Computed values

Cs2ZnInBi2 (space group P-4m2); r²SCAN+rVV10; elongation of the Wulff shape: 1; equilibrium morphology flatness: 1.99; Wulff area ratio A_{hkl}/A_total for the dominant form: 48 %; Wulff-averaged surface energy: 0.25 J m⁻²; formation energy of a 5 nm nanoparticle: -0.302 eV per atom
IrPt3Sb4 (space group P-3m1), (10-11) surface; r2SCAN meta-GGA; work function φ: 4.65 eV
MgCdTe2 (space group Cmmm); r2SCAN meta-GGA; formation energy from the elements: -0.77 eV per atom
NaAgSc2O4 (space group P63/mmc); r²SCAN+rVV10; energy separation to the next conduction band at the CBM: 0.16 eV; minimum splitting between the top two valence bands near the VBM: 0.00 eV; hole effective mass in the lightest direction: 1.92 m₀; hole effective mass in the heaviest direction: 46.14 m₀; absolute VBM offset between spin channels: 0.00 eV; VB1–VB2 splitting at the VBM: 0.00 eV
ZrGaAlSi (space group I-4m2), (001) surface; r2SCAN meta-GGA; specific surface energy: 1.14 J m⁻²
Sc₅Th₂Zr₃C₃N₇ (space group #8); r2SCAN meta-GGA; bulk modulus: 175 GPa
PbBi2S4 (space group P-6); r²SCAN+rVV10; density: 7.02 g/cm^3; formation energy with respect to competing phases: 20 meV per atom; cohesion energy: 3.41 eV per atom [observed: PbBi2S4 (galenobismutite, Pnma): density = 7.195 g/cm³ (calculated from unit cell, X-ray cell)]
Mg₂SnSe₂I₂ (space group #166), H interstitial; r²SCAN+rVV10, against HSE06's band edges; donor energy level below the bottom of the conduction band: 1.17 eV; acceptor ionisation energy (EA − EV): 0.52 eV; depth of the defect's deepest level from the nearer band edge: 0.52 eV; formation energy of H_i⁺ at the VBM: 1.44 eV
Y3InS6 (space group Ia-3); HSE06 hybrid DFT; calculated band gap: 1.85 eV
Ba3Ru8O24 (space group P2/m); r2SCAN meta-GGA; atomic volume: 15.3 A^3/atom
cesium nickel palladium telluride (CsNiPd₃Te₂) (space group #38); r2SCAN meta-GGA; calculated band gap: 0.00 eV
cesium silver iodide (CsAg₂I₃) (space group #63); r2SCAN meta-GGA; density: 5.33 g/cm^3; formation energy with respect to competing phases: 37 meV per atom; cohesion energy: 2.48 eV per atom
Mg(BF₄)₂ (space group #87); r2SCAN meta-GGA; density: 2.03 g/cm^3; formation energy with respect to competing phases: 10 meV per atom; cohesion energy: 5.20 eV per atom
InNbBO3N (space group P3); r2SCAN meta-GGA; formation energy from the elements: -2.00 eV per atom
platinum cadmium thallium boride (Pt₄CdTlB₂) (space group #121); DFT (PBEsol); atomic volume: 18.7 A^3/atom
intermetallic PdBe₄Zn (space group #216); r2SCAN meta-GGA; net magnetization: 0.00 Bohr magnetons per atom
actinium copper silicide (Ac₃Cu₄Si₄) (space group #59); r2SCAN meta-GGA; formation energy from the elements: -0.49 eV per atom
NaTeO₃F (space group #14); r²SCAN+rVV10; self-trapping energy for holes: 1.13 eV; ε_STH − ε_VBM: 2.45 eV
PdGeS (space group #29); r2SCAN meta-GGA; shear modulus of elasticity: 63 GPa; E-modulus: 161 GPa
titanium silver carbide (Ti₂AgC) (space group #164); DFT (PBEsol); bulk modulus: 137 GPa
intermetallic IrPt₈Zn₂Al (space group #123); r2SCAN meta-GGA; shear modulus of elasticity: 90 GPa; E-modulus: 240 GPa
Nb₃Co₃CuInSn₂ (space group #44), (100) face, no spin; r2SCAN meta-GGA; work function φ: 4.44 eV
millerite (NiS) (space group R3m), (10-10) surface, slab: large; the study of adsorption in BEEF-vdW (on RPBE's structures); Bayesian error estimate σ for the adsorption energy of sulfur (BEEF-vdW): 0.26 eV
lead oxide (Pb₂O₃) (space group #161); r²SCAN+rVV10; total (electronic + ionic) dielectric constant ε0 for screening of a point charge: 38.6